Computed values

formula  space group  system  theory  remark  result
a-InZnO (In:Zn = 5:1)  -  In atom (bonded to 5 O; to 6 O without the defect; 2.52 Å from the defect) at an O vacancy (charge +2; the missing O was bonded to 3 In and 1 Zn; nearest metals Zn at 2.1 Å, In at 2.4 Å, In at 2.5 Å, In at 2.6 Å and In at 3.1 Å)  r²SCAN  such values missed their lab check, which had only other elements; a learned potential made the glass  quadrupole coupling C_Q of ¹¹⁵In 247 MHz; field-gradient asymmetry η 0.76
bare (111)-oriented iridium surface  -  C atom (bonded to 3 H and Si; one of 3 alike) of intact adsorbed SiMe3(OH), adsorbed at an areal density of 0.98/nm²  r2SCAN+rVV10  -  shortest bond length C-H 1.09 Å; longest bond length C-H 1.10 Å; bond length C-Si 1.85 Å; height above the adsorbate-free surface's top heavy atom 3.5 Å
cubic Mo  #229  defect pair formed by two off-centre F-on-Mo substitutionals, 108-site supercell, 2.52 Å apart on lattice sites 4.46 Å apart, 3 shared host neighbours, each F beside 5 Mo  r²SCAN  -  change in the relaxation volume on pairing 1.5 Å³; largest displacement of a host atom 0.19 Å; Bader charge of F -0.80 e; shortest F-Mo distance 2.17 Å; displacement of F off the lattice site 1.17 Å
aqueous H2O2/F⁻ oxidation of the Si-C bond of the cluster Si(OH)2F-CH2SiH3, modelling SiC or SiCO  -  nonconcerted oxidation, 3 additional explicit H₂O, 1 M preformed etchant complex  LC-ωPBE-D3(BJ)/SMD//B3LYP-D4  this method missed its lab check  Gibbs energy of the reactant complex relative to the separated reactants (25 °C) 8.3 kJ/mol; Gibbs energy of the first transition state relative to the separated reactants (Si-O forms and H transfer, 25 °C) 52.1 kJ/mol; Gibbs energy of the intermediate relative to the separated reactants (adduct, 25 °C) 44.4 kJ/mol; Gibbs energy of the second transition state relative to the separated reactants (C-O forms, Si-C breaks, O-O breaks and H transfer, 25 °C) 167.1 kJ/mol; Gibbs energy of the product complex relative to the separated reactants (25 °C) -294.6 kJ/mol
4H-SiC  P63mc  O on C's site next to Si on C's site, 4H polytype, charge +1, spin 1/2, on the hexagonal site of C and the quasi-cubic site of C, about Cs symmetry, nucleus: Si with 4 C at 1.85 to 1.88 Å, 2.93 Å from the atom with the most spin, mean of 2 alike  PBEsol on HSE06 geometries  this charge is never the stable one  net spin on the atom (in its Voronoi cell) 0.022 electrons
gaseous GaC12H26NO3 in the saturated vapor over solid Ga2(C11H23NO3)2(Me)2 (C11H23NO3 has SMILES COCCN(CC(C)(C)[O-])CC(C)(C)[O-])  -  hypothetical molecular solid isotypic with the aluminum analogue, P-1, Z(primitive) = 1  PBE0-D4//rev-vdW-DF2  the same calculation in rev-vdW-DF2 missed its lab check on differences between like compounds; melting and decomposition are ignored; this method overstates metal-organics' vapor pressures, on average over tenfold  mole fraction (at the temperature where the vapor pressure is 1 Torr) 0.018
hydroxylated monoclinic HfO2(001) slab carrying 7.6 bridging OH groups per square nanometer  -  band of the bend of OH bonded to two Hf (mixed with the Hf-O stretch of OH bonded to two Hf; the 3rd highest in wavenumber of 3 such; one mode per cell) at the reacting site after the step O-H* + O-MoO2Cl* → (O)2MoO2* + HCl (earlier: MoO2Cl2 binds at O-H and loses Cl as HCl), computational cell 1.1 nm² in area  r2SCAN+rVV10  such values missed their lab check in r2SCAN+rVV10; the product may have lower forms; less sure, as it couples to atoms that were held  harmonic wavenumber 496 cm-1
one Cd atom on free-standing monolayer h-BN with a Stone-Wales defect  -  where it lands from above, in a periodic sheet of 72 atoms  HSE06+rVV10 on r2SCAN+rVV10 geometries  the atom heals the defect  highest filled level relative to the vacuum (on the atom's side) -5.83 eV; lowest empty level relative to the vacuum (on the atom's side) -1.13 eV